Calculated properties

Q: What does GGA-PBEsol give for wurtzite InAs in P63mc (-0.5% biaxial strain in the (0001) plane)?
A: The lowest optical phonon at the zone centre (negative if imaginary) is 37.58 cm⁻¹.

Q: What does PET-MAD-S 1.6+D3(BJ) (machine-learned potential) give for AlPS4 in P-42c, no. 112?
A: The lowest optical phonon at the zone centre (negative if imaginary) is 66.76 cm⁻¹.

Task: estimate the PET-MAD-S 1.6 (machine-learned potential) result for V2NbCN2 in Immm.
Answer: lowest optical phonon at the zone centre (negative if imaginary) 24.44 cm⁻¹

Task: estimate the PET-OMat-S (machine-learned potential) result for intermetallic Ag2Al3 in P-3m1, no. 164.
Answer: lowest optical phonon at the zone centre (negative if imaginary) 58.83 cm⁻¹

Q: What does MACE-MPA-0 (machine-learned potential) give for HgCd2S2Se in P3m1, no. 156?
A: The lowest optical phonon at the zone centre (negative if imaginary) is 25.14 cm⁻¹.

Q: What does SevenNet-0 (machine-learned potential) give for BiSc6InN8 in C2/m?
A: The lowest optical phonon at the zone centre (negative if imaginary) is 99.50 cm⁻¹.

Task: estimate the PET-MAD-S 1.6 (machine-learned potential) result for Al2AsSb in R3m, no. 160.
Answer: lowest optical phonon at the zone centre (negative if imaginary) 61.17 cm⁻¹

Task: estimate the MACE-MPA-0+D3(BJ) (machine-learned potential) result for NbTaLiNaS6 in R3, no. 146.
Answer: lowest optical phonon at the zone centre (negative if imaginary) 49.87 cm⁻¹

Task: estimate the GGA-PBEsol result for the yttrium scandium gallium nitride YSc2GaN4 in I4/mmm, no. 139.
Answer: lowest optical phonon at the zone centre (negative if imaginary) -150.4 cm⁻¹

Task: estimate the CHGNet 0.3.0 (machine-learned potential) result for spinel Co3O4 ((001) plane strained biaxially by +4.5%).
Answer: lowest optical phonon at the zone centre (negative if imaginary) 100.6 cm⁻¹

Task: estimate the GGA-PBE result for intermetallic TlIn2 in P6/mmm, no. 191 (remark: doubtful: differences from other cells or methods may come from unequal k-meshes, smearings or other settings).
Answer: lowest optical phonon at the zone centre (negative if imaginary) 16.91 cm⁻¹

Q: What does Stillinger-Weber (force field) give for Zn6SeS2Te3 in P31m (-0.8% biaxial strain in the (0001) plane)?
A: The lowest optical phonon at the zone centre (negative if imaginary) is 80.93 cm⁻¹.

Q: What does PET-OMAD-S (machine-learned potential) give for GeBi2Se2Te2 in Imm2, no. 44?
A: The lowest optical phonon at the zone centre (negative if imaginary) is -96.76 cm⁻¹.

Task: estimate the GGA-PBEsol result for tetragonal ZrO2 (-1.5% biaxial strain in (001), no Poisson relaxation).
Answer: lowest optical phonon at the zone centre (negative if imaginary) 147.8 cm⁻¹, mean electronic relative permittivity 5.598, long-wavelength refractive index (mean over directions) 2.366 and birefringence (extraordinary less ordinary index) -0.089
Experiment gives ZrO2 (tetragonal, P42/nmc) a refractive index of 2.05 (film, visible region, approximate). Experiment gives unstrained ZrO2 (baddeleyite, P21/c) a size of the birefringence of 0.07 (greatest minus least index). Experiment gives unstrained ZrO2 (tetragonal, P42/nmc) an electronic permittivity of 4.9 (average over directions).

Q: What does CHGNet 0.3.0 (machine-learned potential) give for intermetallic Mg3Cd in Pm-3m, no. 221 (+2.4% [001] uniaxial strain, lateral dimensions fixed)?
A: The lowest optical phonon at the zone centre (negative if imaginary) is 66.78 cm⁻¹.

Q: What does GGA-PBE give for hcp Ta in P63/mmc, no. 194?
A: The lowest optical phonon at the zone centre (negative if imaginary) is -63.50 cm⁻¹.